strontium indium oxide (Fd-3m, no. 227) by DD-r2SCANH -> calculated widest gap near the Fermi level 4.423 eV, calculated gap between filled and empty levels 4.423 eV [observed: SrIn2O4 (tunnel structure, Pnma): band gap = 3.6 eV]
V2MoFe (Pmma, no. 51) by r2SCAN meta-GGA (remark: doubtful) -> net magnetic moment 0.2 μB per atom
SrIrIn2, (001) slab, t ≈ 8 Å, outermost In atoms replaced with Ga by r2SCAN meta-GGA -> density of states within about 0.2 eV of the Fermi level 0.426 states/eV per atom
RuCoGaGe (110) (F-43m, no. 216), 8.3 Å thick film by AM05 -> work function 4.6 eV
V4Mo3Fe (P4/mmm, no. 123), neutral vacancy on the vanadium sublattice (v_V) (8-fold site), 32-atom supercell by DFT (PBEsol) -> mean outward shift of the defect site's first shell of neighbours -0.042 Å, largest shift of a host atom 0.043 Å
In2Te (0001) (P-3m1, no. 164), 22.1 Å thick film by DFT-LDA -> surface energy 0.5 J/m²
LiCe2O3H (Immm, no. 71) by r2SCAN meta-GGA -> calculated band gap 0.0 eV
MgRuGa, (110) slab, thickness t ≈ 14 Å by optB88-vdW -> density of states within about 0.2 eV of the Fermi level 0.576 states/eV per atom
HfPt4Se9Te (P3m1, no. 156), neutral tellurium antisite on the selenium site (TeSe) (site 4 of 9), 45-atom supercell, elemental reference states by rev-vdW-DF2 (remark: doubtful: it includes the strain energy of another functional's geometry) -> formation energy 0.1 eV
vanadium(IV) oxyfluoride (Pnn2, no. 34), chlorine-on-oxygen substitution (Cl_O), 1/8 substitution by r2SCAN+D3(BJ)-ATM -> calculated gap between filled and empty levels 0.724 eV
RhSe2O8 (C2/m, no. 12) by r2SCAN+D3(BJ) -> net magnetic moment 0.1 μB per atom
V2Sn3S10 (C2/m, no. 12), freestanding sheet, 2L by r2SCAN+D3(BJ) -> cleavage energy 0.4 J/m²
pyrite-type plumbic oxide, platinum-on-lead substitution (PtPb), 1/8 substitution by vdW-DF3-opt2 (remark: doubtful: it includes the strain energy of another functional's geometry) -> substitution energy 1.1 eV
MgHf2C (R3m), (11-20) surface, 9.8 Å film by HISS -> calculated band gap 0.0 eV
Te2AsPS (C2/m, no. 12) by SCAN+rVV10 -> formation energy 0.0 eV per atom
Li2PdBr6 (P-31m, no. 162), freestanding sheet, 2L by rVV10 -> ionization potential 7.1 eV